{"compound": "thermal ALD of Ni2Al3 on Al-terminated Ni2Al3(10-11) from Ni(tmeda)Cl2, then AlI3, then H2", "system": "doses: 10 Pa for 2 s then 100 Pa for 10 s then 100 Pa for 10 s, with 5 s purges, tmeda: tetramethylethylenediamine", "method": "a mean-field microkinetic model on RPBE//rev-vdW-DF2 (worse than guessing on published processes)", "remark": "this model missed its lab check; the precursor already loosens a ligand as it lands; the model has no sink for the precursor's carbon, so any that stays limits growth; the precursor may be bound too weakly, as this method favours another spin; no growth of Ni2Al3; that may be false, as this functional puts deposition too far uphill", "net Al growth per cycle (100 °C) [atoms/nm²]": 0.00, "net Ni growth per cycle (100 °C) [atoms/nm²]": 0.00, "net Al growth per cycle (200 °C) [atoms/nm²]": 0.00, "net Ni growth per cycle (200 °C) [atoms/nm²]": 0.00}
{"compound": "tungsten silicide", "space_group": "I4/mmm", "system": "Re dissolved, rich limits set by the pure elements or spontaneous vacancies, ignoring other compounds", "method": "optB86b-vdW on r2SCAN geometries", "remark": "the same calculation in r2SCAN missed its lab check; may not be converged with the cell's size; this route is in doubt", "equilibrium activation energy of diffusion by W vacancies, from its most stable site (W-rich) [eV]": 9.40, "equilibrium activation energy of diffusion by W vacancies, from its most stable site (Si-rich) [eV]": 8.48}
{"compound": "clean monoclinic HfO2(-111) slab", "system": "C atom (bonded to 3 C and Pt) of intact adsorbed Pt(MeCp)Me3, coverage 0.76 per nm²", "method": "PBEsol ΔSCF on r2SCAN+rVV10 geometries", "remark": "its lab check passed, but had no case like this", "core-level C 1s binding energy (from the vacuum level of the adsorbate-free surface, calibrated to one measured line) [eV]": 290.59}
{"compound": "RuH2(PF3)4* → RuH(PF3)4* + H* on the Al-terminated RuAl(100) surface with 4.3 C2H5/nm² preadsorbed", "system": "1.61 nm² cell", "method": "harmonic transition-state theory on rev-vdW-DF2", "remark": "this method missed its lab check on clean surfaces' barriers; the program warned about an electronic state; may be too fast, as any rise to the separated fragments isn't counted", "log10 of the reaction probability per collision from the gas (300 °C, if the layer doesn't block it)": -12.0}
{"compound": "clean Si(111) surface in its 2×2 reconstruction with adatoms", "system": "band of the symmetric Si-Cl stretch of Cl bonded to Si (mixed with the Si-Si stretch of SiH bonded to two Cl and Si; one mode per cell) at the reacting site after the step SiH2Cl2(g) → SiHCl2* + H* (at an adatom and the nearest rest atom (bare Si and bare Si)), 1.5 nm² cell", "method": "PBEsol", "remark": "not checked against measurements; the product may have lower forms", "infrared intensity (per cell, field normal to the surface) [km/mol]": 16}
{"compound": "thermal ALD of Ni2Si on Ni-terminated δ-Ni2Si(100) (axes b < a < c) from Ni(dmap)2, then SiH4", "system": "doses: 10 Pa for 2 s then 100 Pa for 10 s, with 5 s purges, dmap: 1-dimethylamino-2-propoxide", "method": "a mean-field microkinetic model on optB88-vdW//rev-vdW-DF2 (worse than guessing on published processes)", "remark": "this model missed its lab check; growth from the precursor alone may be false; the model has no sink for the precursor's carbon, so any that stays limits growth; saturation is unsure, as dense layers rebuild the surface; no growth of Ni2Si, with solid SiO2 favoured; that may be false, as this functional puts deposition too far uphill", "net Ni growth per cycle (300 °C) [atoms/nm²]": 0.00, "net Si growth per cycle (300 °C) [atoms/nm²]": 0.00}
{"compound": "CH3CH2OH(ads) → CH3CHOH(ads) + H(ads) on Ir(111) at a CH2CHCH2 precoverage of 2.9 nm⁻²", "system": "1.03 nm² cell", "method": "harmonic transition-state theory on RPBE//rev-vdW-DF2", "remark": "any barrier to entering the layer is left out", "log10 of the reaction probability per collision from the gas (300 °C, if the layer doesn't block it)": -19.0}
{"compound": "aqueous-phase oxidation of SiH(OH)2-SiH3 (a model cluster for silicon) by ClO⁻ at the Si-Si bond", "system": "3 further explicit waters, etchant at 1 mol/L, multistep oxidation", "method": "ωB97M-V/SMD//B3LYP-D4", "remark": "this method missed its lab check; only the oxidant's O transfer was searched, and its Cl transfer may be much faster", "gas-phase electronic part of the Gibbs energy barrier at 25 °C [kJ/mol]": -88.3, "continuum solvation part of the Gibbs energy barrier at 25 °C [kJ/mol]": 57.7, "zero-point part of the Gibbs energy barrier at 25 °C [kJ/mol]": 11.2, "thermal enthalpy part of the Gibbs energy barrier at 25 °C [kJ/mol]": -1.6, "entropic (-TΔS) part of the Gibbs energy barrier at 25 °C [kJ/mol]": 56.8}
{"compound": "ABC-type thermal ALD of Rh on Rh(100) (A = Rh(CH2CHCH2)3, B = O2, C = H2)", "system": "doses: 10 Pa for 2 s then 100 Pa for 10 s then 100 Pa for 10 s, with 5 s purges", "method": "a mean-field microkinetic model on optB88-vdW//rev-vdW-DF2 (worse than guessing on published processes)", "remark": "this model missed its lab check; the precursor already loosens a ligand as it lands; the model has no sink for the precursor's carbon, so any that stays limits growth; saturation is unsure, as dense layers rebuild the surface", "lowest temperature of the ALD window (scanned from 50 to 400 °C) [°C]": 50}
{"compound": "InF3(01-12) slab", "system": "ligand transfer F* + SiCl4 → Cl* + SiFCl3, which hands Cl to a top In atom (originally bonded to 6 F; already with 1 Cl in place of as many F), 1.17 nm² cell", "method": "RPBE//r2SCAN+rVV10", "remark": "r2SCAN+rVV10 missed its lab check on barriers; a lower path may exist; other bonds change too", "reverse barrier (from the adsorbed products) [eV]": 1.14}
{"compound": "amorphous In-Ga-Zn oxide (In:Ga:Zn = 5:1:6)", "system": "O atom (bonded to 2 In and 1 Ga; 2.95 Å from the defect) at an O vacancy (charge +2; the missing O was bonded to 2 In and 2 Zn; nearest metals Zn at 2.2 Å, In at 2.2 Å, Zn at 2.6 Å, In at 2.6 Å and Ga at 3.3 Å)", "method": "r2SCAN", "remark": "not checked against measurements; a learned potential made the glass; without the cell's charged background, about 0.2 eV higher per unit of positive charge; with the core hole its sign may differ", "initial-state O 1s binding-energy shift (relative to its element's mean in the defect-free film) [eV]": 0.49, "initial-state O 1s binding-energy shift (relative to the same atom without the defect) [eV]": 0.20}
{"compound": "product complex of the gas-phase ligand exchange PtH(CH3)(cod) + AlH3 → PtH2(cod) + AlH2(CH3)", "system": "singlet; cod: 1,5-cyclooctadiene", "method": "PW6B95-D3(BJ)//ωB97X-D3(BJ)", "remark": "not checked against measurements", "enthalpy at 298 K relative to the separated reactants [kJ/mol]": -160.7}
{"compound": "bare surface of noncrystalline InGaZnO4", "system": "etch step COF2(g) → COF (on 1 Ga and 1 O) + F (on 2 Zn), with the surface's O-Ga and In-O formed (COF2 breaking its C-F bond), 1.16 nm² cell", "method": "HSE06-D3(BJ)//r2SCAN+rVV10", "remark": "one patch of a glass that a learned potential made", "computed gap of the thin slab with its surface states (before the step) [eV]": 2.99, "highest occupied level of the slab (before the step, relative to vacuum) [eV]": -8.03, "lowest unoccupied level of the slab (before the step, relative to vacuum) [eV]": -5.04, "computed gap of the thin slab with its surface states (with the products adsorbed) [eV]": 2.74}
{"compound": "amorphous In-Zn oxide (In:Zn = 1:2)", "system": "In atom (bonded to 5 O; 2.45 Å from the defect) at an O vacancy (charge +2; the missing O was bonded to 3 In and 1 Zn; nearest metals In at 2.2 Å, Zn at 2.2 Å, In at 2.5 Å, In at 2.5 Å and Zn at 3.2 Å)", "method": "LAK on r2SCAN geometries", "remark": "such values missed their lab check, which had only other elements; a learned potential made the glass; includes a lasting rearrangement of the glass; the sign means little, as η is near 1", "quadrupole coupling C_Q of ¹¹⁵In [MHz]": 254}
{"compound": "amorphous In-Ga-Zn oxide (In:Ga:Zn = 2:1:3)", "system": "O atom (bonded to 2 Ga and 2 Zn; 3.98 Å from the defect) at an O vacancy holding one H (charge +1; as H on metal; the missing O was bonded to 1 In, 1 Ga and 1 Zn; nearest metals Zn at 1.9 Å, In at 2.2 Å, In at 3.0 Å, Zn at 3.1 Å and Zn at 3.1 Å)", "method": "r2SCAN", "remark": "such values missed their lab check; a learned potential made the glass; includes a lasting rearrangement of the glass", "quadrupole coupling C_Q of ¹⁷O [MHz]": -4.11, "field-gradient asymmetry η": 0.67}
{"compound": "SiO2(101)-supported W_2 (α-cristobalite phase, 2.4 –OSiMe3 and 2.4 –OH per nm² of surface)", "system": "lowest flat-lying form", "method": "r2SCAN+rVV10", "remark": "may include a change of the surface itself; an atom lies within the surface", "shortest W-W distance within the cluster [Å]": 2.15, "shortest distance to a surface H atom [Å]": 2.31, "net Bader charge on the cluster [e]": 0.33, "net Hirshfeld spin moment on the cluster [μB]": 0.2, "adhesion energy against the free cluster frozen in this shape (positive if bound) [eV]": 1.37}
{"compound": "holmium-doped ZrO2 in the polar Pca2_1 phase, Ho on 12.5% of cation sites with compensating V_O on 3.12% of O sites", "system": "stress-free, one quasi-random Zr28Ho4O62 cell", "method": "r2SCAN", "remark": "not checked against measurements; a more distorted form of the stress-free polar phase is lower", "mean optical permittivity": 4.85}
{"compound": "isolated Pb adatom on single-layer WSe2", "method": "r2SCAN+rVV10", "distance to the nearest Se atom (at the easiest hop's saddle) [Å]": 3.20, "height above the clean surface's outermost atom (at the easiest hop's saddle) [Å]": 2.71, "Bader charge (at the easiest hop's saddle) [e]": 0.20, "magnitude of its Hirshfeld spin moment (at the easiest hop's saddle) [μB]": 1.48}
{"compound": "the reaction AlH(CH3)2* → AlH(CH3)* + CH3* on Al/Rh-terminated RhAl(110) precovered with 11.9 F per nm²", "system": "1.01 nm² cell", "method": "RPBE//rev-vdW-DF2", "remark": "the layer has a lower arrangement that the search missed; the surface itself rearranges; may include a further rebuilding of the surface", "energy of the transition state relative to the gas-phase reactant [eV]": -1.63}
{"compound": "h-boron nitride", "system": "B–B defect pair (B_{N}–B_{N}), at the measured lattice, charge -1, spin 1/2, about Cs symmetry, nucleus: B with 2 N at 1.47 to 1.51 Å and 1 B at 1.69 Å, 1.69 Å from the atom with the most spin, mean of 2 alike", "method": "HSE06", "remark": "in a test radical the isotropic part was over 25% off the all-electron value", "isotropic ¹¹B hyperfine coupling a [MHz]": 27.0, "axial ¹¹B hyperfine coupling b (A∥ = a + 2b) [MHz]": 8.56}
{"compound": "a-GaZnO (Ga:Zn = 1:2)", "system": "O atom (bonded to 2 Ga and 1 Zn; to 3 Ga without the defect; 1.51 Å from the defect) at an O vacancy (charge +2; the missing O was bonded to 1 Ga and 2 Zn; nearest metals Zn at 1.8 Å, Ga at 1.9 Å, Zn at 2.2 Å, Ga at 3.1 Å and Zn at 3.4 Å)", "method": "HSE06 on r2SCAN geometries", "remark": "such values missed their lab check; a learned potential made the glass; includes a lasting rearrangement of the glass", "quadrupole coupling C_Q of ¹⁷O [MHz]": 6.11}
{"compound": "elemental ruthenium", "space_group": "P6_3/mmc", "system": "Sc diffusion by exchange with a vacancy, on Ru's site, paired with a vacancy of Ru", "method": "PBEsol on r2SCAN geometries", "remark": "not checked against measurements", "migration barrier (in all three dimensions) [eV]": 2.33, "top of the highest hop in which the guest moves (above the lowest guest-vacancy pair) [eV]": 0.37, "solute-vacancy binding energy (positive if they attract) [eV]": 0.40}
{"compound": "a-InGaO (In:Ga = 3:1)", "system": "O atom (bonded to 3 In and 1 Ga; to 4 In without the defect; 2.54 Å from the defect) at interstitial H (charge -1; as H on metal; nearest metals In at 1.8 Å, In at 1.9 Å, Ga at 2.8 Å, In at 3.1 Å and In at 3.4 Å)", "method": "r2SCAN", "remark": "not checked against measurements; a learned potential made the glass; usually not the lowest form at this charge; without the cell's charged background, about 0.2 eV higher per unit of positive charge; with the core hole its sign may differ", "initial-state O 1s binding-energy shift (relative to its element's mean in the defect-free film) [eV]": -0.17, "initial-state O 1s binding-energy shift (relative to the same atom without the defect) [eV]": -0.55}
{"compound": "non-crystalline In–Ga–Zn oxide with [In]:[Ga]:[Zn] = 1:3:6", "system": "H atom (of a hydroxyl; nearest O at 0.979 and 1.97 Å; its O has Zn at 1.96 Å (which has 4 O), Zn at 2.00 Å (4 O), Zn at 2.21 Å (4 O)) at interstitial H (charge +1; as a hydroxyl; nearest metals Zn at 2.4 Å, Zn at 2.4 Å, Zn at 2.6 Å, Ga at 2.8 Å and Zn at 2.8 Å)", "method": "LAK on r2SCAN geometries", "remark": "such values missed their lab check, which had only other elements; a learned potential made the glass; includes a lasting rearrangement of the glass", "quadrupole coupling C_Q of ²H [MHz]": 0.255, "field-gradient asymmetry η": 0.05}
{"compound": "hydroxylated α-Al2O3(0001), with 15.3 bridging OH per nm²", "system": "reaction O-H* + AlHMe2 → O-AlMe2* + H2 (first ligand exchange), 1.37 nm² cell", "method": "r2SCAN+rVV10", "highest occupied level of the slab (before the step, relative to vacuum) [eV]": -5.57, "lowest unoccupied level of the slab (before the step, relative to vacuum) [eV]": -0.60}
{"compound": "interstitial F at the Σ11 (113)[1-10] symmetric tilt grain boundary in fluorite CoSi2", "system": "one solute atom per 0.94 nm²", "method": "PBEsol", "remark": "not checked against measurements; it's nearly two separate defects in one place", "segregation energy from its most stable form, which pushes one Co off its site into an interstice, in bulk CoSi2 (negative if bound) (most stable site) [eV]": -1.74}
{"compound": "reaction Al(N(CH3)2)2(CH3O)* → Al(N(CH3)2)(CH3O)* + N(CH3)2* on Al-terminated D023-ZrAl3(110)", "method": "optB88-vdW//rev-vdW-DF2", "remark": "this method puts whole depositions too far uphill", "reaction energy (each species adsorbed separately) [eV]": 0.08}
{"compound": "interstitial H in amorphous In-Al-Zn oxide (In:Al:Zn = 3:1:2)", "method": "HSE06 (relaxed in HSE06)", "remark": "a learned potential made the glass; not checked against measurements; in r2SCAN it would probably ionise first at some sites; a larger cell would probably lower r2SCAN's barrier at most sites", "standard deviation over sites of the lowest single-hop barrier (charge -1, from H on metal to a hydroxyl) [eV]": 0.47}
{"compound": "a-GaZnO (Ga:Zn = 2:1)", "system": "O atom (neighbours Ga at 1.80 Å (which has 4 O), Ga at 1.85 Å (4 O), Zn at 1.97 Å (4 O); 2.37 Å from the defect) at an O vacancy (charge +1; the missing O was bonded to 2 Ga and 1 Zn; nearest metals Ga at 1.7 Å, Zn at 2.3 Å, Ga at 3.1 Å, Ga at 3.3 Å and Ga at 3.4 Å)", "method": "LAK on r2SCAN geometries", "remark": "not checked against measurements; a learned potential made the glass; it may ionize in a larger cell; this form is never the stable one in HSE06", "isotropic ¹⁷O hyperfine coupling [MHz]": -99.0, "principal ¹⁷O hyperfine value (smallest in size) [MHz]": -88.0, "principal ¹⁷O hyperfine value (middle in size) [MHz]": -88.0, "principal ¹⁷O hyperfine value (largest in size) [MHz]": -121}
{"compound": "β-trisilicon tetranitride", "system": "vanadium incorporated on the Si sublattice, charge -1, spin 1, about Cs symmetry, nucleus: Si with 4 N at 1.68 to 1.75 Å, 2.95 Å from the atom with the most spin", "method": "HSE06", "net spin on the atom (in its Voronoi cell) [electrons]": 0.004, "net s spin on the atom (in its PAW sphere) [electrons]": 0.003, "net p spin on the atom (in its PAW sphere) [electrons]": 0.002, "net d spin on the atom (in its PAW sphere) [electrons]": 0.001}
{"compound": "HfAl", "space_group": "Cmcm", "system": "vacancy–C defect pair (Va_{Al}–C_{i}), in a hole beside the vacant site", "method": "PBEsol + defect scattering theory", "remark": "not checked against measurements", "residual resistivity in the dilute limit (averaged over directions) [μΩ cm per at.%]": 32.6}
{"compound": "(10-10) surface of GaN with one NH2 group bonded to each outermost gallium and one hydrogen atom to each outermost nitrogen", "system": "band of the antisymmetric Ga-N stretch of NH bonded to three Ga (mixed with the Ga-N stretch of NH2 bonded to Ga; 11 modes per cell), 1.0 nm² cell", "method": "r2SCAN+rVV10", "mean length of the stretching bonds [Å]": 1.949, "Cartesian force constant between the bond's two atoms (along the bond) [eV/Å²]": 8.7}